Computed values

PBEsol predicts that rock-salt titanium carbide [Fm-3m, cubic] has an elastic constant C44 of 172.1 GPa, a Poisson's ratio (Hill average) of 0.215, a longitudinal speed of sound in a polycrystal of 10.23 km/s, a transverse speed of sound in a polycrystal of 6.159 km/s and an elastic Debye temperature of 943.7 K. In experiments on it, the C44 is 175 GPa (cubic, single crystal, 298 K), the Poisson's ratio is 0.19 (face centered cubic), the longitudinal speed of sound is 10.03 km/s (298 K), the transverse speed of sound is 6.1 km/s (ceramic, 96% dense, pulse-echo ultrasonic) and the Debye temperature is 845 K (calorimetric, per gram-atom basis, average or preferred value, low-temperature heat capacity).

PBE+D3(BJ) predicts that zirconium diselenide [P-3m1, trigonal] (+2% uniaxial strain parallel to [1-100]) has a lattice constant a of 3.786 Å, a lattice constant c of 5.997 Å, a density of 5.624 g/cm³, a mean distance to the nearest neighbour of 2.683 Å, a shortest distance from Se to its first shell of neighbours of 2.683 Å and a longest distance from Se to its first shell of neighbours of 2.698 Å. Experimentally, unstrained ZrSe2 (CdI2 type, P-3m1) has a = 3.79, c = 6.18 Å. Experimentally, unstrained ZrSe2 (P-3m1) has a density of 5.47 g/cm³.

PET-OMAD-S (machine-learned potential) predicts that Sr₂Zr₂P₃Cl₃ [Amm2, orthorhombic] has an energy of formation of -1.42 eV/atom.

PET-OMAD-S (machine-learned potential) gives BaPb₃S₂Se₂ [R-3m, rhombohedral] a shear modulus (Hill average) of 24.18 GPa, a Young's modulus (Hill average) of 62.12 GPa, an elastic constant C11 of 80.04 GPa, an elastic constant C12 of 27.47 GPa, an elastic constant C13 of 38.39 GPa and an elastic constant C33 of 63.99 GPa.

PBEsol+D3(BJ) predicts that Na₂HCl [R-3m, rhombohedral] ((10-10) biaxial strain, ε = +1%) has an energy relative to the unstrained cell of 0.606 meV/atom and a mean in-plane stress, positive in tension of 0.495 GPa.

PBE predicts that PbAl2HfO6 [Imm2] has a lattice constant a of 5.452 Å, a lattice constant b of 7.538 Å, a lattice constant c of 5.295 Å, a density of 8.175 g/cm³ and a mean distance to the nearest neighbour of 1.984 Å.

WC gives LiBi₂ intermetallic [Cmcm, orthorhombic] a density of states within about 0.2 eV of the Fermi level of 0.413 states/eV per atom.

r2SCAN gives FePI [Pmn21] a calculated smallest direct gap of 0.905 eV.